GFN1-xTB (tight binding) gives Co3NiSi4 in R3 (+1.5% uniaxial strain along [1-100]) an E_strained − E_unstrained of 1.291 meV/atom and a uniaxial stress σ (positive in tension) of 2.236 GPa.
DFT (PBE) gives TiSiC2 in R3m (under uniaxial strain of -1% in the [0001] direction) an E_strained − E_unstrained of 1.211 meV/atom and a uniaxial stress σ (positive in tension) of -3.206 GPa.
MACE-MPA-0 (machine-learned potential) gives ZnS in P3m1 ((0001) biaxial strain, ε_∥ = -3.6%, ε_⊥ = 0) an E_strained − E_unstrained of 31.21 meV/atom and an average in-plane normal stress (+ tensile, − compressive) of -7.527 GPa.
DFT (PBEsol) gives tetragonal scheelite BiVO4 in I41/a (-1.5% uniaxial strain along [110]) an E_strained − E_unstrained of 1.470 meV/atom and a uniaxial stress σ (positive in tension) of -2.404 GPa.
DFT (PBE) predicts that Nb8AsP7 in C2 (+0.5% uniaxial strain along [100]) has an E_strained − E_unstrained of 0.428 meV/atom and a uniaxial stress σ (positive in tension) of 1.798 GPa.
MACE-MPA-0 (machine-learned potential) gives Zr2Te3 in R-3 (+1% uniaxial strain along [0001]) an E_strained − E_unstrained of 0.505 meV/atom and a uniaxial stress σ (positive in tension) of 0.566 GPa.
rigid-ion Morse (force field) gives GeSi2O6 in C2 (-4.5% biaxial strain parallel to (001)) an E_strained − E_unstrained of 14.13 meV/atom and an average in-plane normal stress (+ tensile, − compressive) of -3.955 GPa.
DFT (PBE) gives a 2D sheet of HfTi2Se6 (+2.4% in-plane uniaxial strain perpendicular to the shortest lattice vector, other dimensions fixed) an E_strained − E_unstrained of 3.339 meV/atom and a σ_2D (uniaxial, tensile positive) of 1.323 N/m.
GFN1-xTB (tight binding) gives fluorite-type CoSi2 in Fm-3m (+2% biaxial strain in the (001) plane) an E_strained − E_unstrained of 5.589 meV/atom and an average in-plane normal stress (+ tensile, − compressive) of 3.261 GPa.
GFN1-xTB (tight binding) gives tsumoite (BiTe) ((0001) biaxial strain, ε_∥ = -1.5%, ε_⊥ = 0) an E_strained − E_unstrained of 6.834 meV/atom and an average in-plane normal stress (+ tensile, − compressive) of -2.432 GPa.
HSEsol gives Cu2ZnSnSe4 in I-42m (+1.5% biaxial strain in the (100) plane, other dimensions held) (remark: doubtful: it includes the strain energy of another functional's geometry) an E_strained − E_unstrained of 19.86 meV/atom.
DFT (PBE) predicts that W2MoSi6 in Fmmm (under uniaxial strain of -0.8% in the [010] direction) has an E_strained − E_unstrained of 1.417 meV/atom and a uniaxial stress σ (positive in tension) of -4.051 GPa.
PET-MAD-S 1.6 (machine-learned potential) predicts that petříčekite (CuSe2) ((001) biaxial strain, ε_∥ = +1.6%, ε_⊥ = 0) has an E_strained − E_unstrained of 5.175 meV/atom and an average in-plane normal stress (+ tensile, − compressive) of 2.519 GPa.
PET-MAD-S 1.6 (machine-learned potential) gives Cs2ZnBr4 in Pnma (under uniaxial strain of +1% in the [010] direction) an E_strained − E_unstrained of 0.226 meV/atom and a uniaxial stress σ (positive in tension) of 0.180 GPa.
PET-OMat-S (machine-learned potential) predicts that TiTaW2Co12 in Amm2 (+0.75% biaxial strain in the (001) plane) has an E_strained − E_unstrained of 1.939 meV/atom and an average in-plane normal stress (+ tensile, − compressive) of 3.512 GPa.
PET-MAD-S 1.6 (machine-learned potential) predicts that chalcopyrite ZnSiAs2 in I-42d ((100) biaxial strain, ε_∥ = -3%, ε_⊥ = 0) has an E_strained − E_unstrained of 20.83 meV/atom and an average in-plane normal stress (+ tensile, − compressive) of -5.510 GPa.
PBEsol+U predicts that CdZnO2 in P3m1 (+1.5% biaxial strain in the (10-10) plane) has an E_strained − E_unstrained of 2.847 meV/atom and an average in-plane normal stress (+ tensile, − compressive) of 2.211 GPa.
PET-MAD-S 1.6 (machine-learned potential) gives Li12Au4SO11 in Amm2 (under uniaxial strain of +1.5% in the [010] direction, other dimensions fixed) an E_strained − E_unstrained of 1.042 meV/atom and a uniaxial stress σ (positive in tension) of 1.966 GPa.
DFT (r2SCAN) predicts that PdNiGeSi in Pm (+2.4% uniaxial strain along [100], other dimensions held) (remark: doubtful: the k-mesh, or the interpolation on it, may be too coarse) has an E_strained − E_unstrained of 5.463 meV/atom and a uniaxial stress σ (positive in tension) of 4.608 GPa.
GFN1-xTB (tight binding) predicts that SnSi4Ge5 in I-4m2 (-1% uniaxial strain along [110]) has an E_strained − E_unstrained of 0.528 meV/atom and a uniaxial stress σ (positive in tension) of -0.698 GPa.
DFT (r2SCAN) predicts that WMoO6 in Imma (strained +5.4% in shear between [010] and [001]) has an E_strained − E_unstrained of 6.805 meV/atom and a τ_shear of 2.906 GPa.
SevenNet-0 (machine-learned potential) gives BaSrRu2O6 in Amm2 (+1.5% shear strain between [001] and [010]) an E_strained − E_unstrained of 0.449 meV/atom and a τ_shear of 0.732 GPa.
SevenNet-l3i5+D3(BJ) (machine-learned potential) predicts that Zn2HfSnO6 in R3 (+1% uniaxial strain along [11-20], other dimensions held) has an E_strained − E_unstrained of 1.046 meV/atom and a uniaxial stress σ (positive in tension) of 2.875 GPa.
PBE+D3(BJ) predicts that In3GaTe2Se2 in P3m1 (under uniaxial strain of +0.8% in the [11-20] direction) has an E_strained − E_unstrained of 0.322 meV/atom and a uniaxial stress σ (positive in tension) of 0.415 GPa.